crystal, symmetry, method, harmonic heat capacity per volume at 298 K by r2SCAN+U [MJ/(m³·K)]
CuCrF6, R-3, "derived from harmonic phonons (r2SCAN+U, with PBE+U's Born charges)", 3.04
rhombohedral BiFeO3, -, "derived from harmonic phonons (r2SCAN+U, with PBE+U's Born charges)", 2.72
AlTiO3, Pnma, r2SCAN+U, 3.20
Li3CrF6, R3, "derived from harmonic phonons (r2SCAN+U, with PBEsol+U's Born charges)", 3.43
NiAs2O6, P-31m, "derived from harmonic phonons (r2SCAN+U, with PBE+U's Born charges)", 2.86
Li2CoO3, Fddd, "derived from harmonic phonons (r2SCAN+U, with PBEsol+U's Born charges)", 3.70
NiO, Fm-3m, "derived from harmonic phonons (r2SCAN+U, with PBEsol+U's Born charges)", 3.65
Li2VO(P2O7), P2_1/c, "derived from harmonic phonons (r2SCAN+U, with PBEsol+U's Born charges)", 2.49
CuMoF6, P-1, "derived from harmonic phonons (r2SCAN+U, with PBEsol+U's Born charges)", 2.68
Ca4Mn3O10, Pbca, r2SCAN+U, 2.93
LiCrF4, Cmmm, "derived from harmonic phonons (r2SCAN+U, with PBE+U's Born charges)", 3.12
CrMoF6, R-3, "derived from harmonic phonons (r2SCAN+U, with PBE+U's Born charges)", 2.60
LiNi3O4, C2/m, r2SCAN+U, 3.67
Li2MnO2F, C2/m, "derived from harmonic phonons (r2SCAN+U, with PBEsol+U's Born charges)", 3.66
layered Li2MnO3, -, "derived from harmonic phonons (r2SCAN+U, with PBEsol+U's Born charges)", 3.59
LiNiO2, P21/c, "derived from harmonic phonons (r2SCAN+U, with PBEsol+U's Born charges)", 3.69